Calculated properties

Task: estimate the rigid-ion Morse (force field) result for tetragonal Sr2TiSnO6 [I4/m, No. 87] (P = 8 GPa).
Answer: volume 12.2 Å³/atom